Simulation summary

Compound & System & Theory & Remark & Result \\
\hline
the gas-phase protolysis Sn(CH3O)3Cl + CH3OH → Sn(CH3O)4 + HCl & - & transition-state theory with Eckart tunneling on PBE0-D3(BJ)//ωB97X-D3(BJ) & the same calculation in ωB97M-V missed its lab check on rates & log10 of the bimolecular rate constant in cm³/(molecule·s) at 100 °C (high-pressure limit) -20.4; log10 of the bimolecular rate constant in cm³/(molecule·s) at 200 °C (high-pressure limit) -19.0; log10 of the bimolecular rate constant in cm³/(molecule·s) at 300 °C (high-pressure limit) -18.2; log10 of the bimolecular rate constant in cm³/(molecule·s) at 400 °C (high-pressure limit) -17.6 \\
the gas-phase protolysis SiH2Cl2 + PH3 → PH2SiH2Cl + HCl & - & transition-state theory with Eckart tunneling on r2SCAN-D4//ωB97X-D3(BJ) & the same calculation in ωB97M-V missed its lab check on rates & log10 of the bimolecular rate constant in cm³/(molecule·s) at 100 °C (high-pressure limit) -31.0; log10 of the bimolecular rate constant in cm³/(molecule·s) at 200 °C (high-pressure limit) -27.2; log10 of the bimolecular rate constant in cm³/(molecule·s) at 300 °C (high-pressure limit) -24.6; log10 of the bimolecular rate constant in cm³/(molecule·s) at 400 °C (high-pressure limit) -22.8 \\
gas-phase formation of Al(CH3O)2(CH3) and CH4 from Al(CH3O)(CH3)2 and CH3OH by protonolysis & - & transition-state theory with Eckart tunneling on CCSD(T)//ωB97X-D3(BJ) & the same calculation in ωB97M-V missed its lab check on rates; overstated, as the saddle lies below the reactants & log10 of the bimolecular rate constant in cm³/(molecule·s) at 100 °C (high-pressure limit) -13.3; log10 of the bimolecular rate constant in cm³/(molecule·s) at 200 °C (high-pressure limit) -13.6; log10 of the bimolecular rate constant in cm³/(molecule·s) at 300 °C (high-pressure limit) -13.7; log10 of the bimolecular rate constant in cm³/(molecule·s) at 400 °C (high-pressure limit) -13.8 \\
gas-phase formation of Ga(CH3)2(PH2) and CH4 from Ga(CH3)3 and PH3 by protonolysis & - & transition-state theory with Eckart tunneling on CCSD(T)//ωB97X-D3(BJ) & the same calculation in ωB97M-V missed its lab check on rates; its basis overbinds saddles with such heavy atoms, so the barrier is probably too low & log10 of the bimolecular rate constant in cm³/(molecule·s) at 100 °C (high-pressure limit) -28.7; log10 of the bimolecular rate constant in cm³/(molecule·s) at 200 °C (high-pressure limit) -25.5; log10 of the bimolecular rate constant in cm³/(molecule·s) at 300 °C (high-pressure limit) -23.3; log10 of the bimolecular rate constant in cm³/(molecule·s) at 400 °C (high-pressure limit) -21.7 \\
gas-phase formation of Ru(CH3O)F4 and HF from RuF5 and CH3OH by protonolysis & - & transition-state theory with Eckart tunneling on PBE0-D3(BJ)//ωB97X-D3(BJ) & the same calculation in ωB97M-V missed its lab check on rates; in ωB97M-V at 300 °C it's limited by collisions, so only an upper bound; overstated, as the saddle lies below the reactants & log10 of the bimolecular rate constant in cm³/(molecule·s) at 100 °C (high-pressure limit) -9.4; log10 of the bimolecular rate constant in cm³/(molecule·s) at 200 °C (high-pressure limit) -9.3; log10 of the bimolecular rate constant in cm³/(molecule·s) at 300 °C (high-pressure limit) -9.3; log10 of the bimolecular rate constant in cm³/(molecule·s) at 400 °C (high-pressure limit) -9.3 \\
the gas-phase oxidative addition Ir(acac)(CO)2 + HBr → IrH(acac)Br(CO)2 & acac: acetylacetonate & transition-state theory with Eckart tunneling on PBE0-D3(BJ)//ωB97X-D3(BJ) & the same calculation in ωB97M-V missed its lab check on rates; may be far slower at low pressure & log10 of the bimolecular rate constant in cm³/(molecule·s) at 100 °C (high-pressure limit) -19.3; log10 of the bimolecular rate constant in cm³/(molecule·s) at 200 °C (high-pressure limit) -18.0; log10 of the bimolecular rate constant in cm³/(molecule·s) at 300 °C (high-pressure limit) -17.2; log10 of the bimolecular rate constant in cm³/(molecule·s) at 400 °C (high-pressure limit) -16.6 \\
the gas-phase oxidative addition Rh(CH2CHCH2)(CO)2 + CH4 → RhH(CH2CHCH2)(CH3)(CO)2 & - & transition-state theory with Eckart tunneling on CCSD(T)//ωB97X-D3(BJ) & the same calculation in ωB97M-V missed its lab check on rates; may be far slower at low pressure; its basis overbinds saddles with such heavy atoms, so the barrier is probably too low & log10 of the bimolecular rate constant in cm³/(molecule·s) at 100 °C (high-pressure limit) -34.2; log10 of the bimolecular rate constant in cm³/(molecule·s) at 200 °C (high-pressure limit) -29.7; log10 of the bimolecular rate constant in cm³/(molecule·s) at 300 °C (high-pressure limit) -26.7; log10 of the bimolecular rate constant in cm³/(molecule·s) at 400 °C (high-pressure limit) -24.6 \\
gas-phase formation of SiHCl2N(CH3)2 and H2 from SiH2ClN(CH3)2 and HCl by protonolysis & - & transition-state theory with Eckart tunneling on CCSD(T)//ωB97X-D3(BJ) & the same calculation in ωB97M-V missed its lab check on rates & log10 of the bimolecular rate constant in cm³/(molecule·s) at 100 °C (high-pressure limit) -32.8; log10 of the bimolecular rate constant in cm³/(molecule·s) at 200 °C (high-pressure limit) -28.6; log10 of the bimolecular rate constant in cm³/(molecule·s) at 300 °C (high-pressure limit) -25.8; log10 of the bimolecular rate constant in cm³/(molecule·s) at 400 °C (high-pressure limit) -23.8 \\
the gas-phase oxidative addition IrCl3 + Si2H6 → Ir(SiH3)2Cl3 & - & transition-state theory with Eckart tunneling on r2SCAN-D4//ωB97X-D3(BJ) & the same calculation in ωB97M-V missed its lab check on rates; in ωB97M-V at 300 °C it's limited by collisions, so only an upper bound; needs a change of spin, so may be far slower; overstated, as the saddle lies below the reactants; may be far slower at low pressure; strong spin-orbit coupling is left out & log10(k∞/cm³ molecule⁻¹ s⁻¹) at 100 °C on the triplet surface -9.5; log10(k∞/cm³ molecule⁻¹ s⁻¹) at 200 °C on the triplet surface -9.5; log10(k∞/cm³ molecule⁻¹ s⁻¹) at 300 °C on the triplet surface -9.4; log10(k∞/cm³ molecule⁻¹ s⁻¹) at 400 °C on the triplet surface -9.4 \\
protolysis reaction PtCl2(CO)2(g) + CH3C(O)OH(g) → Pt(CH3C(O)O)Cl(CO)2(g) + HCl(g) & - & transition-state theory with Eckart tunneling on PBE0-D3(BJ)//ωB97X-D3(BJ) & the same calculation in ωB97M-V missed its lab check on rates & log10 of the bimolecular rate constant in cm³/(molecule·s) at 100 °C (high-pressure limit) -20.4; log10 of the bimolecular rate constant in cm³/(molecule·s) at 200 °C (high-pressure limit) -18.9; log10 of the bimolecular rate constant in cm³/(molecule·s) at 300 °C (high-pressure limit) -18.2; log10 of the bimolecular rate constant in cm³/(molecule·s) at 400 °C (high-pressure limit) -17.8 \\
gas-phase abstraction Ni(dmap)2 + CH3 → Ni(CH3N(CH3)CHCH(CH3)O)(dmap) + CH4 & dmap: 1-dimethylamino-2-propoxide & transition-state theory with Eckart tunneling on ωB97M-V//ωB97X-D3(BJ) & not checked against measurements & log10 of the bimolecular rate constant in cm³/(molecule·s) at 100 °C (high-pressure limit) -18.6; log10 of the bimolecular rate constant in cm³/(molecule·s) at 200 °C (high-pressure limit) -17.6; log10 of the bimolecular rate constant in cm³/(molecule·s) at 300 °C (high-pressure limit) -16.8; log10 of the bimolecular rate constant in cm³/(molecule·s) at 400 °C (high-pressure limit) -16.2 \\
ligand-exchange pathway from TiH3I + SiH4 to TiH4 + SiH3I in the gas phase & - & transition-state theory with Eckart tunneling on ωB97M-V//ωB97X-D3(BJ) & not checked against measurements & log10 of the bimolecular rate constant in cm³/(molecule·s) at 100 °C (high-pressure limit) -25.6; log10 of the bimolecular rate constant in cm³/(molecule·s) at 200 °C (high-pressure limit) -22.4; log10 of the bimolecular rate constant in cm³/(molecule·s) at 300 °C (high-pressure limit) -20.5; log10 of the bimolecular rate constant in cm³/(molecule·s) at 400 °C (high-pressure limit) -19.3 \\
gas-phase formation of AlH2(C2H5) and C2H6 from AlH(C2H5)2 and H2 by protonolysis & - & transition-state theory with Eckart tunneling on PW6B95-D3(BJ)//ωB97X-D3(BJ) & the same calculation in ωB97M-V missed its lab check on rates & log10 of the bimolecular rate constant in cm³/(molecule·s) at 100 °C (high-pressure limit) -25.9; log10 of the bimolecular rate constant in cm³/(molecule·s) at 200 °C (high-pressure limit) -23.1; log10 of the bimolecular rate constant in cm³/(molecule·s) at 300 °C (high-pressure limit) -21.3; log10 of the bimolecular rate constant in cm³/(molecule·s) at 400 °C (high-pressure limit) -19.9 \\
ligand-exchange pathway from WO(CH3)3F + Al(CH3)3 to WO(CH3)4 + Al(CH3)2F in the gas phase & - & transition-state theory with Eckart tunneling on r2SCAN-D4//ωB97X-D3(BJ) & not checked against measurements; a lower saddle may exist; overstated, as the saddle lies below the reactants & log10 of the bimolecular rate constant in cm³/(molecule·s) at 100 °C (high-pressure limit) -15.0; log10 of the bimolecular rate constant in cm³/(molecule·s) at 200 °C (high-pressure limit) -15.0; log10 of the bimolecular rate constant in cm³/(molecule·s) at 300 °C (high-pressure limit) -15.0; log10 of the bimolecular rate constant in cm³/(molecule·s) at 400 °C (high-pressure limit) -15.0 \\
gas-phase protolysis Ru(CH3)Cp(CO)2 + HBr → RuCpBr(CO)2 + CH4 & - & transition-state theory with Eckart tunneling on PW6B95-D3(BJ)//ωB97X-D3(BJ) & the same calculation in ωB97M-V missed its lab check on rates & log10 of the bimolecular rate constant in cm³/(molecule·s) at 100 °C (high-pressure limit) -22.9; log10 of the bimolecular rate constant in cm³/(molecule·s) at 200 °C (high-pressure limit) -20.9; log10 of the bimolecular rate constant in cm³/(molecule·s) at 300 °C (high-pressure limit) -19.6; log10 of the bimolecular rate constant in cm³/(molecule·s) at 400 °C (high-pressure limit) -18.6 \\
Nb(CH3O)5 + SiH3N(CH3)2 → Nb(N(CH3)2)(CH3O)4 + SiH3OCH3 (ligand exchange, gas phase) & - & transition-state theory with Eckart tunneling on ωB97M-V//ωB97X-D3(BJ) & not checked against measurements; overstated, as the saddle lies below the reactants & log10 of the bimolecular rate constant in cm³/(molecule·s) at 100 °C (high-pressure limit) -15.8; log10 of the bimolecular rate constant in cm³/(molecule·s) at 200 °C (high-pressure limit) -16.0; log10 of the bimolecular rate constant in cm³/(molecule·s) at 300 °C (high-pressure limit) -16.1; log10 of the bimolecular rate constant in cm³/(molecule·s) at 400 °C (high-pressure limit) -16.1 \\
gas-phase abstraction Cu(P(CH3)3)Cp + H → Cu(P(CH2)(CH3)2)Cp + H2 & - & transition-state theory with Eckart tunneling on PBE0-D3(BJ)//ωB97X-D3(BJ) & not checked against measurements & log10 of the bimolecular rate constant in cm³/(molecule·s) at 100 °C (high-pressure limit) -13.4; log10 of the bimolecular rate constant in cm³/(molecule·s) at 200 °C (high-pressure limit) -12.8; log10 of the bimolecular rate constant in cm³/(molecule·s) at 300 °C (high-pressure limit) -12.4; log10 of the bimolecular rate constant in cm³/(molecule·s) at 400 °C (high-pressure limit) -12.1 \\
the gas-phase ligand exchange TaI5 + Al(N(CH3)2)3 → Ta(N(CH3)2)I4 + Al(N(CH3)2)2I & - & transition-state theory with Eckart tunneling on PBE0-D3(BJ)//ωB97X-D3(BJ) & not checked against measurements; in ωB97M-V at 300 °C it's limited by collisions, so only an upper bound; one step's saddle wasn't found in DFT; overstated, as the saddle lies below the reactants & log10 of the bimolecular rate constant in cm³/(molecule·s) at 100 °C (high-pressure limit) -9.7; log10 of the bimolecular rate constant in cm³/(molecule·s) at 200 °C (high-pressure limit) -9.7; log10 of the bimolecular rate constant in cm³/(molecule·s) at 300 °C (high-pressure limit) -9.9; log10 of the bimolecular rate constant in cm³/(molecule·s) at 400 °C (high-pressure limit) -10.6 \\
ligand-exchange pathway from Al(CH3)2Cl + SiH(CH3)3 to AlH(CH3)Cl + Si(CH3)4 in the gas phase & - & transition-state theory with Eckart tunneling on ωB97M-V//ωB97X-D3(BJ) & not checked against measurements & log10 of the bimolecular rate constant in cm³/(molecule·s) at 100 °C (high-pressure limit) -29.3; log10 of the bimolecular rate constant in cm³/(molecule·s) at 200 °C (high-pressure limit) -26.3; log10 of the bimolecular rate constant in cm³/(molecule·s) at 300 °C (high-pressure limit) -24.4; log10 of the bimolecular rate constant in cm³/(molecule·s) at 400 °C (high-pressure limit) -23.0 \\
gas-phase formation of TiClF3 and HCl from TiCl2F2 and HF by protonolysis & - & transition-state theory with Eckart tunneling on PW6B95-D3(BJ)//ωB97X-D3(BJ) & the same calculation in ωB97M-V missed its lab check on rates & log10 of the bimolecular rate constant in cm³/(molecule·s) at 100 °C (high-pressure limit) -17.3; log10 of the bimolecular rate constant in cm³/(molecule·s) at 200 °C (high-pressure limit) -16.4; log10 of the bimolecular rate constant in cm³/(molecule·s) at 300 °C (high-pressure limit) -15.8; log10 of the bimolecular rate constant in cm³/(molecule·s) at 400 °C (high-pressure limit) -15.4 \\
gas-phase formation of AlH(CH3)(PH2) and CH4 from AlH(CH3)2 and PH3 by protonolysis & - & transition-state theory with Eckart tunneling on CCSD(T)//ωB97X-D3(BJ) & the same calculation in ωB97M-V missed its lab check on rates & log10 of the bimolecular rate constant in cm³/(molecule·s) at 100 °C (high-pressure limit) -26.5; log10 of the bimolecular rate constant in cm³/(molecule·s) at 200 °C (high-pressure limit) -23.8; log10 of the bimolecular rate constant in cm³/(molecule·s) at 300 °C (high-pressure limit) -21.9; log10 of the bimolecular rate constant in cm³/(molecule·s) at 400 °C (high-pressure limit) -20.6 \\
the gas-phase oxidative addition Ru(C6H6) + HF → RuH(C6H6)F & - & transition-state theory with Eckart tunneling on PW6B95-D3(BJ)//ωB97X-D3(BJ) (ωB97X-V for some structures) & the same calculation in ωB97M-V missed its lab check on rates; needs a change of spin, so may be far slower; may be far slower at low pressure; a path in another spin may be far faster & log10(k∞/cm³ molecule⁻¹ s⁻¹) at 100 °C on the triplet surface -15.8; log10(k∞/cm³ molecule⁻¹ s⁻¹) at 200 °C on the triplet surface -14.8; log10(k∞/cm³ molecule⁻¹ s⁻¹) at 300 °C on the triplet surface -14.1; log10(k∞/cm³ molecule⁻¹ s⁻¹) at 400 °C on the triplet surface -13.6 \\
W(CH3)6 + SiH3N(CH3)2 → W(N(CH3)2)(CH3)5 + SiH3CH3 (ligand exchange, gas phase) & - & transition-state theory with Eckart tunneling on r2SCAN-D4//ωB97X-D3(BJ) & not checked against measurements & log10 of the bimolecular rate constant in cm³/(molecule·s) at 100 °C (high-pressure limit) -40.5; log10 of the bimolecular rate constant in cm³/(molecule·s) at 200 °C (high-pressure limit) -35.8; log10 of the bimolecular rate constant in cm³/(molecule·s) at 300 °C (high-pressure limit) -32.8; log10 of the bimolecular rate constant in cm³/(molecule·s) at 400 °C (high-pressure limit) -30.6 \\
gas-phase formation of BH2Br and HBr from BHBr2 and H2 by protonolysis & - & transition-state theory with Eckart tunneling on CCSD(T)//ωB97X-D3(BJ) & the same calculation in ωB97M-V missed its lab check on rates; its basis overbinds saddles with such heavy atoms, so the barrier is probably too low & log10 of the bimolecular rate constant in cm³/(molecule·s) at 100 °C (high-pressure limit) -29.5; log10 of the bimolecular rate constant in cm³/(molecule·s) at 200 °C (high-pressure limit) -25.7; log10 of the bimolecular rate constant in cm³/(molecule·s) at 300 °C (high-pressure limit) -23.2; log10 of the bimolecular rate constant in cm³/(molecule·s) at 400 °C (high-pressure limit) -21.5 \\